* SrPr4Pt5 in Cmcm: BEEF-vdW mass density 10.48 g/cm³, Fermi-level density of states 0.62 per eV per atom
* CsV3O6(TeO3)2 in P6_3: r2SCAN meta-GGA mass density 4.68 g/cm³, energy above the convex hull of competing phases 4 meV/atom, atomisation energy per atom 5.00 eV atom⁻¹
* SrBiI in P4/nmm: rev-vdW-DF2 mass density 6.67 g/cm³, energy above the convex hull of competing phases -34 meV/atom, Fermi-level density of states 0.22 per eV per atom
* RbPb4CuTe5 in I-4: r2SCAN meta-GGA mass density 7.07 g/cm³, energy above the convex hull of competing phases 40 meV/atom, atomisation energy per atom 2.99 eV atom⁻¹
* ThPt2Si2 in I4/mmm: r2SCAN meta-GGA mass density 12.53 g/cm³, energy above the convex hull of competing phases 112 meV/atom, atomisation energy per atom 6.41 eV atom⁻¹, Fermi-level density of states 0.44 per eV per atom
* Th2CH3 in R-3m: r2SCAN meta-GGA mass density 10.26 g/cm³, energy above the convex hull of competing phases 76 meV/atom, atomisation energy per atom 4.94 eV atom⁻¹, Fermi-level density of states 0.33 per eV per atom
* ScV2B4C in R-3m: r2SCAN meta-GGA mass density 4.75 g/cm³, energy above the convex hull of competing phases 42 meV/atom, atomisation energy per atom 6.49 eV atom⁻¹, Fermi-level density of states 0.40 per eV per atom
* RbNa8Ga3P6 in Pnma: r2SCAN meta-GGA mass density 2.60 g/cm³, energy above the convex hull of competing phases -11 meV/atom, atomisation energy per atom 2.68 eV atom⁻¹ [expt.: RbNa8Ga3P6 (phase not stated): density = 2.58 g/cm³ (single crystal, 200 K, orthorhombic, X-ray density)]
* Rb2MnVBr6 in P2_1/c: r²SCAN+U+rVV10 mass density 4.27 g/cm³, energy above the convex hull of competing phases 36 meV/atom
* CaZn2Sb2 in P-3m1: r²SCAN+rVV10 mass density 5.48 g/cm³, energy above the convex hull of competing phases -40 meV/atom, atomisation energy per atom 2.79 eV atom⁻¹
* Tl4SeCl2 in Cc: r²SCAN+rVV10 mass density 7.61 g/cm³, energy above the convex hull of competing phases 38 meV/atom, atomisation energy per atom 2.95 eV atom⁻¹
* TaSF3 in Immm: r²SCAN+rVV10 mass density 5.31 g/cm³, energy above the convex hull of competing phases 211 meV/atom, atomisation energy per atom 5.42 eV atom⁻¹
* RaPd2P in P4/nmm: r²SCAN+rVV10 mass density 8.23 g/cm³, energy above the convex hull of competing phases 43 meV/atom, atomisation energy per atom 4.34 eV atom⁻¹, Fermi-level density of states 0.30 per eV per atom
* Mg2Rh5SiB2 in P4/mbm: r2SCAN meta-GGA mass density 8.23 g/cm³, energy above the convex hull of competing phases -102 meV/atom, atomisation energy per atom 5.52 eV atom⁻¹, Fermi-level density of states 0.18 per eV per atom
* AgPo2 in Pa-3: r2SCAN meta-GGA mass density 9.35 g/cm³, energy above the convex hull of competing phases 66 meV/atom, atomisation energy per atom 2.36 eV atom⁻¹, Fermi-level density of states 0.64 per eV per atom
* KCu2Te2 in I4/mmm: DFT (PBEsol) mass density 5.65 g/cm³, Fermi-level density of states 0.33 per eV per atom
* NbO2I in Ama2: vdW-DF-cx mass density 5.47 g/cm³, energy above the convex hull of competing phases -24 meV/atom
* PbCl2 in Fm-3m: r2SCAN meta-GGA mass density 5.37 g/cm³, energy above the convex hull of competing phases 19 meV/atom, atomisation energy per atom 3.18 eV atom⁻¹ [expt.: PbCl2 (Pnma): cohesive energy = 2.74 eV per atom (heats of formation); PbCl2 (cotunnite, Pnma): density = 5.85 g/cm³]
* LiZrTeSe in P3m1: HSE06 hybrid DFT mass density 5.70 g/cm³
* rock-salt ZrN: r2SCAN meta-GGA mass density 7.25 g/cm³, atomisation energy per atom 7.18 eV atom⁻¹, Fermi-level density of states 0.32 per eV per atom [expt.: density = 7.29 g/cm³, cohesive energy = 7.51 eV per atom (cubic, atomization energy from thermochemical data at 298 K)]
* SrTl in Pm-3m: r²SCAN+rVV10 mass density 7.40 g/cm³, atomisation energy per atom 2.68 eV atom⁻¹
* NdRe6Si2 in P4/mmm: r2SCAN meta-GGA mass density 14.95 g/cm³, Fermi-level density of states 0.443 per eV per atom
* Os2B3 in P63/mmc: r2SCAN meta-GGA mass density 14.35 g/cm³, atomisation energy per atom 7.24 eV atom⁻¹, Fermi-level density of states 0.16 per eV per atom [expt.: density = 14.48 g/cm³ (hexagonal, theoretical density from lattice)]
* YZn12 in I4/mmm: r2SCAN meta-GGA mass density 7.40 g/cm³, energy above the convex hull of competing phases 0 meV/atom, atomisation energy per atom 1.89 eV atom⁻¹, Fermi-level density of states 0.18 per eV per atom
* KLiBeF4 in P6_3: r²SCAN+rVV10 mass density 2.37 g/cm³, energy above the convex hull of competing phases 4 meV/atom, atomisation energy per atom 4.78 eV atom⁻¹
* Na3Ra5Pt in I4mm: r2SCAN meta-GGA mass density 4.70 g/cm³, energy above the convex hull of competing phases 29 meV/atom, atomisation energy per atom 2.01 eV atom⁻¹, Fermi-level density of states 0.50 per eV per atom
* Rh3Be in P4/mmm: r2SCAN meta-GGA mass density 10.83 g/cm³, energy above the convex hull of competing phases 32 meV/atom, Fermi-level density of states 1.02 per eV per atom
* Y2MgAl3 in R-3m: r2SCAN meta-GGA mass density 3.67 g/cm³, energy above the convex hull of competing phases 29 meV/atom, atomisation energy per atom 3.90 eV atom⁻¹, Fermi-level density of states 0.63 per eV per atom
* SrHg2Sn2 in I4/mmm: DFT (PBEsol) mass density 8.69 g/cm³, Fermi-level density of states 0.27 per eV per atom
* Y3Al2Si4 in P-6m2: r2SCAN meta-GGA mass density 4.03 g/cm³, energy above the convex hull of competing phases 46 meV/atom, atomisation energy per atom 4.86 eV atom⁻¹, Fermi-level density of states 0.44 per eV per atom
* CsScI3 in P63/mmc: r²SCAN+rVV10 mass density 4.69 g/cm³, energy above the convex hull of competing phases -7 meV/atom, atomisation energy per atom 3.38 eV atom⁻¹, Fermi-level density of states 0.42 per eV per atom
* 1T-PdSe2: r²SCAN+rVV10 mass density 7.36 g/cm³, energy above the convex hull of competing phases -43 meV/atom, atomisation energy per atom 3.61 eV atom⁻¹, Fermi-level density of states 0.39 per eV per atom [expt.: PdSe2 (distorted pyrite-type orthorhombic, Pbca): density = 6.77 g/cm³]